Simulation summary

Task: estimate the r2SCAN meta-GGA result for K on Si's site in ZrSi2 (Cmcm) (the lowest of the inequivalent sites).
Answer: partial charge on potassium from Bader analysis 0.54 e, magnetic moment on the K atom 0 μ_B, relaxation volume 17.2 Å^3, nearest K–Si separation 2.83 Å and nearest K–Zr separation 2.97 Å

Task: estimate the r2SCAN meta-GGA result for K at an Zr site in a-Zr41Si11N48 (arithmetic mean over sites) (remark: a learned potential made the glass).
Answer: atoms-in-molecules (AIM) charge on K 0.69 e, atomic volume of K from Bader analysis 15.6 Å^3, local magnetic moment of K 0 μ_B and shortest K–X distance (X = any atom) 2.48 Å